Relaxed structures from a DFT study of Ca on Zr's site next to Cl on O's site in ZrO2 (P21/c); on the O site with 3 Zr at a mean 2.09 Å

They can include metastable forms, forms that only their symmetry keeps from distorting, and reference structures, such as a clean host or a free molecule. Many lattices were held, and may come from another functional. Learned potentials proposed many of the starting structures, and made any amorphous part.

A supercell with the defect (1 Ca, 1 Cl, 95 O and 47 Zr atoms, charge -2, net moment 1 μB), relaxed in HSE06:
144
Lattice="-4.2917 -10.4497 -5.2508 4.2917 -10.4497 5.2508 -11.1685 5.2249 5.2802" pbc="T T T"
Zr -3.4 -10.256 -3.736
O -4.95 -9.11 -2.765
O -4.504 -6.61 -2.532
O -4.414 -11.744 -2.427
O -2.545 -14.752 -1.826
O -2.608 -9.559 -1.828
O -7.808 -9.548 -1.781
O -2.747 -4.562 -1.806
Zr -6.062 -10.678 -1.564
Zr -6.065 -5.469 -1.527
Zr -3.817 -13.286 -1.099
Zr -8.977 -8.052 -1.082
Zr -3.815 -8.072 -1.104
O -2.08 -17.405 -0.825
O -7.242 -12.182 -0.807
O -2.076 -12.171 -0.796
O -12.382 -6.962 -0.796
O -7.258 -6.977 -0.773
O -2.061 -7.02 -0.803
O -0.21 -19.534 -0.14
O -5.402 -14.405 -0.08
O -0.206 -14.395 -0.129
O -10.54 -9.171 -0.096
O -5.383 -9.191 -0.124
O -0.213 -9.214 -0.107
O -0.127 -4.079 -0.145
O -10.563 -3.958 -0.101
O -5.739 -4.018 -0.016
O -4.931 -11.73 0.149
O -10.074 -6.477 0.148
O -4.904 -6.541 0.129
O -3.281 -3.58 0.722
O -3.066 -13.951 0.798
O -8.224 -8.706 0.848
O -3.05 -8.75 0.805
O -13.35 -3.484 0.831
O -8.307 -3.43 0.877
Zr -1.343 -18.053 1.099
Zr -6.481 -12.834 1.111
Zr -1.339 -12.836 1.091
Zr -11.645 -7.611 1.12
Zr -6.496 -7.616 1.107
Zr -1.329 -7.642 1.119
Zr -11.62 -2.397 1.134
Zr -6.517 -2.39 1.139
Ca -1.355 -2.503 1.179
Zr 0.923 -15.465 1.531
Zr -4.258 -15.444 1.543
Zr -9.393 -10.225 1.549
Zr -4.252 -10.237 1.524
Zr 0.943 -10.25 1.514
Zr -4.279 -5.043 1.548
Zr 0.916 -5.009 1.53
Zr -4.236 0.205 1.545
Zr -9.402 -5 1.56
O -2.564 -16.58 1.82
O -7.674 -11.323 1.839
O -2.559 -11.35 1.829
O -12.815 -6.092 1.839
O -7.678 -6.081 1.836
O -2.519 -6.136 1.839
O -2.557 -0.771 1.831
O -7.704 -0.859 1.856
O -0.783 -14.389 2.442
O -5.842 -14.321 2.525
O -10.944 -9.092 2.526
O -5.818 -9.118 2.512
O -0.628 -9.138 2.517
O -10.965 -3.874 2.545
O -5.834 1.352 2.522
O -0.575 -4.005 2.631
O -5.825 -3.883 2.571
O -0.255 -11.838 2.723
O -5.361 -17.019 2.761
O -10.484 -11.772 2.763
O -5.357 -11.795 2.771
O -10.505 -6.567 2.776
O -5.382 -6.598 2.762
O -0.181 -6.618 2.756
O -10.51 -1.341 2.786
O -5.369 -1.343 2.764
O -8.647 -14.791 3.443
O -3.534 -14.791 3.436
O -3.488 -9.566 3.433
O -3.476 -4.346 3.437
O -8.647 -9.59 3.479
O 1.704 -9.634 3.465
O -8.659 -4.361 3.497
O -8.641 0.912 3.456
Zr -6.926 -15.894 3.746
Zr -1.767 -10.689 3.725
Zr -6.899 -10.648 3.745
Zr -1.739 -5.448 3.731
Zr -6.929 -0.192 3.73
Zr -12.056 -10.651 3.753
Zr -12.078 -5.445 3.752
Zr -6.926 -5.44 3.753
Zr -12.106 -0.239 3.761
Cl 2.395 -12.567 3.858
Zr 0.143 -13.518 4.189
Zr -4.688 -13.285 4.175
Zr -9.767 -13.222 4.19
Zr -9.822 -8.052 4.179
Zr -4.666 -8.06 4.161
Zr 0.493 -8.082 4.158
Zr -9.844 -2.821 4.196
Zr -4.669 -2.834 4.153
Zr -9.865 2.417 4.193
O -8.074 -7.006 4.428
O -8.069 -12.177 4.461
O -2.978 -12.18 4.463
O -2.956 -6.966 4.458
O -8.107 -1.723 4.459
O -6.242 -9.159 5.147
O -1.093 -9.182 5.124
O -6.241 -3.945 5.158
O -10.866 4.087 5.277
O -10.92 -11.697 5.39
O -5.789 -11.691 5.399
O -0.675 -11.731 5.374
O -10.904 -6.499 5.399
O -5.757 -6.479 5.358
O -0.626 -6.495 5.371
O -10.938 -1.325 5.426
O -5.78 -1.249 5.381
O -9.082 -8.668 6.129
O -3.918 -8.715 6.07
O 1.219 -8.69 6.059
O -3.913 -3.478 6.056
O -9.102 -3.415 6.121
O -9.078 1.767 6.093
Zr -7.35 -2.354 6.345
Zr -7.347 -7.58 6.371
Zr -2.186 -7.626 6.351
Zr -5.119 -10.205 6.813
Zr -5.063 -5.008 6.754
O -8.379 -5.881 6.889
O -8.507 -11.321 7.049
O -3.359 -6.088 7.062
O -8.504 -0.849 7.084
O -6.668 -9.081 7.767
O -6.615 -3.815 7.762
O -6.143 -6.528 7.953
Zr -7.583 -5.227 8.916
